Computed values

crystal & symmetry & case & functional & result \\
\hline
BaAl2HfO6 & R32 & at 6 GPa & PBEsol & hole mass (harmonic mean over directions) 1.058 m_e \\
AlNbO4 & P21 & - & SevenNet-0 (machine-learned potential) & formation energy -2.60 eV/atom \\